First-principles data

compound	symmetry	method	B0 [GPa]
NbMoAlC	P-6m2, no. 187	PET-OMAD-S (machine-learned potential)	173